With harmonic transition-state theory on r2SCAN+rVV10//rev-vdW-DF2, we obtain for the reaction C2H2* → 2 CH* on Si-terminated Mo5Si3(110) (remark: the same calculation in rev-vdW-DF2 missed its lab check on barriers) a log10 of the forward rate coefficient in s⁻¹ at 200 °C of -4.1, a log10 of the forward rate coefficient in s⁻¹ at 300 °C of -1.0, a log10 of the forward rate coefficient in s⁻¹ at 400 °C of 1.1, a log10 of the reverse reaction rate per site in s⁻¹ at unit coverages and 300 °C of -1.3 and a log10 of the reaction probability per incident gas molecule at 300 °C of 0.0.

With r2SCAN meta-GGA, we obtain for an interstitial fluorine atom complexed with an interstitial oxygen atom in zinc-blende Si<sub>0.5</sub>Ge<sub>0.5</sub> (F-43m) (an ordered alloy, charge -1, Cs symmetry, local vibrational mode: the 2nd highest of 7 found about its light atoms) (remark: the defect has a further local mode, which wasn't calculated) a fractional contribution of the defect's oxygen atom to the kinetic energy of the mode of 0.66, a fractional contribution to the mode kinetic energy from a Si neighbour 1.63 Å away from the O of the defect of 0.17, a fractional contribution to the mode kinetic energy from a Ge neighbour 1.81 Å away from the O of the defect of 0.12, a fractional contribution of the defect's fluorine atom to the kinetic energy of the mode of 0.03 and an angle between ⟨111⟩ and the displacement of the defect O atom of 15 degrees.

With r2SCAN+rVV10 on r2SCAN geometries, we obtain for an excess Mo atom dissolved in OSG (SiCOH) with 1 methyl : 3 Si (charge +1, Fermi level at mid-gap, mean over cells' lowest sites) (remark: not checked against measurements; the glass is a bond-switching model) an E<sub>sol</sub> (ref. bulk Mo) of 4.43 eV and an E<sub>sol</sub> (ref. free Mo atom) of -1.55 eV.

With r2SCAN meta-GGA, we obtain for an O atom (bonded to 1 In, 2 Ga and 1 Zn; 3.98 Å from the defect) at interstitial H (charge -1; as a hydroxyl; nearest metals Ga at 2.4 Å, In at 2.6 Å, Ga at 2.7 Å, Zn at 2.8 Å and In at 3.3 Å) in amorphous InGaZnO4 (remark: not checked against measurements; a learned potential made the glass; it may ionize in a larger cell; metals trap two of the electrons, and in HSE06 such forms are almost never as stable as charge +1; without the cell's charged background, about 0.2 eV higher per unit of positive charge; with the core hole its sign may differ) an O 1s XPS binding energy shift (initial-state approximation) referenced to the mean of all O sites in the defect-free film of 0.57 eV and an O 1s binding energy shift in the initial-state approximation, relative to the same atom without the defect of 0.02 eV.

With r2SCAN+rVV10//rev-vdW-DF2, we obtain for Ni(Me-amd)2 adsorbed on Al/Ni-terminated NiAl(110) precovered with 21.9 Ni per nm² (1.64 nm² cell, Me-amd: N,N'-dimethylacetamidinate) (remark: the same calculation in rev-vdW-DF2 missed its lab check on clean surfaces; the surface itself rearranges; may include the slab's own magnetism; the program warned about an electronic state; it binds differently on the clean surface) a ΔE<sub>ads</sub> relative to the clean surface (positive = weaker adsorption) of -0.73 eV.

With r2SCAN+rVV10, we obtain for a surface Si atom (bonded to 3 Si, and to F of the adsorbate; 0.6 Å below the adsorbate-free surface's top heavy atom) beside intact adsorbed CH3F on bare Si(100), with buckled dimers (p(2×2)) (coverage 0.85 per nm²) a shortest Si-Si bond distance of 2.35 Å, a largest bonded Si–Si distance of 2.38 Å and a surface–adsorbate Si–F bond length of 2.03 Å.

Calculations on CH<sub>3</sub>CH<sub>2</sub>O on CO-precovered Rh(111) (9.9 CO/nm²) (1.01 nm² cell) with r2SCAN+rVV10//rev-vdW-DF2 (remark: the same calculation in rev-vdW-DF2 missed its lab check on clean surfaces; the slab's lower magnetic state isn't used) yield a formation energy relative to CH<sub>4</sub>(g), H<sub>2</sub>O(g) and H<sub>2</sub>(g) of 1.62 eV and a ΔE<sub>ads</sub> relative to the clean surface (positive = weaker adsorption) of 0.44 eV.

Calculations on the aqueous cleavage of the Si-O bond of Si(CH3)2(CH2OC(O)(C(CH3)(=CH2)))-OCH2CH3 by OH⁻ (3 further explicit waters, etchant at 1 mol/L, associative path) with B3LYP-D4/C-PCM (remark: this method missed its lab check) yield a Gibbs energy change at 25 °C on going from the structure at the foot of the ωB97M-V barrier to the one at its top of 72.5 kJ/mol.

With RPBE//rev-vdW-DF2, we obtain for the reaction Ir(CH2CHCHCH2)(Cp)* → Ir(Cp)* + CH2CHCHCH2* on Ir(211) (remark: this method puts whole depositions too far uphill) a ΔE<sub>r</sub> (each adsorbed species calculated separately) of -2.25 eV.

With DFT-LDA, we obtain for wurtzite AlN doped with 8.33% Sb on the cation sites (stress-free, one quasi-random Al44Sb4N48 cell) (remark: the same calculation in r2SCAN+rVV10 missed its lab check) an electromechanical coupling factor kt² of 2.3 %.

With r2SCAN+rVV10, we obtain for the reaction Mn* + 2 Cl* + pyridine(g) → Mn vacancy + MnCl2(py)(g) (py = pyridine) at a top Mn atom (originally bonded to 5 Cl) on MnCl2(10-14) (1.58 nm² cell) (remark: not checked against measurements) an overall ΔE per removed atom of 1.53 eV.

With r2SCAN meta-GGA, we obtain for an In atom (bonded to 5 O and 1 H; to 5 O without the defect; 1.92 Å from the defect) at interstitial H (charge -1; as H on metal; nearest metals In at 1.9 Å, In at 1.9 Å, In at 2.1 Å, In at 3.0 Å and In at 3.2 Å) in a-InZnO (In:Zn = 5:1) (remark: such values missed their lab check, which had only other elements; a learned potential made the glass; usually not the lowest form at this charge) a ¹¹⁵In quadrupolar coupling constant C_Q of -105 MHz and a η<sub>Q</sub> of 0.47.

Calculations on Nb(CH<sub>3</sub>) adsorbed on the (10-12) facet of NbSi<sub>2</sub> with Si as the terminating layer with optB88-vdW//rev-vdW-DF2 (remark: the same calculation in rev-vdW-DF2 missed its lab check) yield a formation energy E<sub>f</sub> with respect to solid niobium and gaseous CH<sub>4</sub> and H<sub>2</sub> of 0.33 eV.

With rev-vdW-DF2, we obtain for Al–F bond cleavage (Al(N(CH<sub>3</sub>)<sub>2</sub>)2F* → Al(N(CH<sub>3</sub>)<sub>2</sub>)2* + F*) on the Al/Co termination of CoAl(110) a d<sub>TS</sub>(Al-F), breaking bond of 2.84 Å, a magnitude of the TS imaginary frequency with the slab atoms held fixed of 15 cm⁻¹, a net Bader charge of the adsorbate at the transition state of -0.22 e and a ZPVE correction to the forward barrier height of -0.05 eV.

With scalar-relativistic LDA, we obtain for an isolated pair of neutral H and Lu atoms (lowest electronic state found, head-on collision, by centre-of-mass energy) (remark: not checked against measurements) a distance of closest approach at 1 eV of 1.227 Å, a distance of closest approach at 3 eV of 1.142 Å, a distance of closest approach at 10 eV of 0.967 Å, a distance of closest approach at 30 eV of 0.757 Å, a distance of closest approach at 100 eV of 0.536 Å and a distance of closest approach at 300 eV of 0.3634 Å.

With r2SCAN meta-GGA, we obtain for an O atom (bonded to 3 In and 1 Ga; 2.87 Å from the defect) at interstitial H (charge -1; as a hydroxyl; nearest metals Ga at 2.5 Å, In at 2.5 Å, Ga at 2.5 Å, Ga at 2.8 Å and In at 2.9 Å) in a-InGaO (In:Ga = 1:5) (remark: such values missed their lab check; a learned potential made the glass; metals trap two of the electrons, and in HSE06 such forms are almost never as stable as charge +1) a ¹⁷O NMR quadrupolar coupling parameter C_Q of 2.92 MHz and a η<sub>Q</sub> of 0.68.